Computed values

## one H substituting for O in amorphous In-Ga-Zn oxide (In:Ga:Zn = 1:3:6), q = -1, H–Zn = 1.65 Å, H–In = 1.92 Å, nearest O at 2.50 Å from H
r2SCAN meta-GGA results
remark: a learned potential made the glass; this method's wavenumbers just missed their lab check
maximum harmonic vibrational wavenumber of H: 1688 1/cm
QTAIM charge of H: -0.49 e

## one H substituting for O in amorphous In-Ga-Zn oxide (In:Ga:Zn = 4:1:1), charge +1, H coordinated by 2 In (1.91 Å, 2.23 Å), nearest-neighbour O of H at 2.62 Å
r2SCAN meta-GGA results
remark: a learned potential made the glass; this method's wavenumbers just missed their lab check
maximum harmonic vibrational wavenumber of H: 1238 1/cm
QTAIM charge of H: -0.51 e

## one H substituting for O in amorphous In-Ga-Zn oxide (In:Ga:Zn = 3:1:2), q = +1, H–Ga = 1.71 Å, H–In = 1.97 Å, nearest O at 2.44 Å from H
r2SCAN meta-GGA results
remark: a learned potential made the glass; this method's wavenumbers just missed their lab check
maximum harmonic vibrational wavenumber of H: 1386 1/cm
QTAIM charge of H: -0.47 e

## an O vacancy holding one H in amorphous InGaZnO4, charge -1, with H bonded to Zn at 1.61 Å, Ga at 1.90 Å, and 2.55 Å from the nearest O
r2SCAN meta-GGA results
remark: a learned potential made the glass; this method's wavenumbers just missed their lab check
maximum harmonic vibrational wavenumber of H: 1583 1/cm
QTAIM charge of H: -0.48 e

## a-In-Ga-Zn-O (In:Ga:Zn = 3:2:1) containing an H_i defect, q = -1, H bound to Ga (1.69 Å), In (2.10 Å) and In (2.13 Å), with its nearest O at 2.34 Å
r2SCAN meta-GGA results
remark: a learned potential made the glass; this method's wavenumbers just missed their lab check
maximum harmonic vibrational wavenumber of H: 1541 1/cm
QTAIM charge of H: -0.50 e

## H_O in a-InGaO (In:Ga = 1:1), q = -1, H–Ga = 1.70 Å, H–In = 2.01 Å, nearest O at 2.40 Å from H
r2SCAN meta-GGA results
remark: a learned potential made the glass; this method's wavenumbers just missed their lab check
maximum harmonic vibrational wavenumber of H: 1533 1/cm
QTAIM charge of H: -0.50 e

## a-In-Ga-Zn-O (In:Ga:Zn = 2:1:3) containing an H_i defect, q = -1, H–Ga = 1.65 Å, H–In = 1.93 Å, nearest O at 2.41 Å from H
r2SCAN meta-GGA results
remark: a learned potential made the glass; this method's wavenumbers just missed their lab check
maximum harmonic vibrational wavenumber of H: 1712 1/cm
QTAIM charge of H: -0.47 e

## a-In-Ga-Zn-O (In:Ga:Zn = 10:1:1) containing an H_i defect, charge -1, with H bonded to Zn at 1.85 Å, Ga at 1.97 Å, In at 2.08 Å, and 2.44 Å from the nearest O
r2SCAN meta-GGA results
remark: a learned potential made the glass; this method's wavenumbers just missed their lab check
maximum harmonic vibrational wavenumber of H: 1122 1/cm
QTAIM charge of H: -0.51 e

## a-In-Ga-Zn-O (In:Ga:Zn = 2:1:2) containing an H_i defect, q = -1, H–Zn = 1.62 Å, H–In = 2.06 Å, nearest O at 2.48 Å from H
r2SCAN meta-GGA results
remark: a learned potential made the glass; this method's wavenumbers just missed their lab check
maximum harmonic vibrational wavenumber of H: 1526 1/cm
QTAIM charge of H: -0.44 e

## interstitial H in amorphous In-Ga-Sn oxide (In:Ga:Sn = 4:1:1), charge -1, with H bonded to Sn at 1.72 Å, In at 2.33 Å, and 2.43 Å from the nearest O
r2SCAN meta-GGA results
remark: a learned potential made the glass; this method's wavenumbers just missed their lab check
maximum harmonic vibrational wavenumber of H: 1859 1/cm
QTAIM charge of H: -0.37 e

## one H substituting for O in amorphous In-Ga-Zn oxide (In:Ga:Zn = 1:1:4), total charge -1, H lying 2.79 Å from the closest O and forming bonds of 1.75, 1.76 and 2.00 Å to Zn
r2SCAN meta-GGA results
remark: a learned potential made the glass; this method's wavenumbers just missed their lab check
maximum harmonic vibrational wavenumber of H: 1246 1/cm
QTAIM charge of H: -0.48 e

## one H substituting for O in amorphous In-Ga-Zn oxide (In:Ga:Zn = 2:1:1), q = -1, H bound to Zn (1.70 Å), In (1.85 Å) and In (2.26 Å), with its nearest O at 2.37 Å
r2SCAN meta-GGA results
remark: a learned potential made the glass; this method's wavenumbers just missed their lab check
maximum harmonic vibrational wavenumber of H: 1546 1/cm
QTAIM charge of H: -0.47 e